Simulation summary

Within r2SCAN, orthorhombic O7TcY3 (C2221) is found to have a crystallographic density Dx of 5.48 g/cm^3, an energy relative to competing phases of 11 meV per atom and a cohesive energy (E_coh) of 6.68 eV per atom.
Within r2SCAN, Ca12H4Si3O16 (P-4) is found to have a total magnetic moment per atom of 0.00 Bohr magnetons per atom.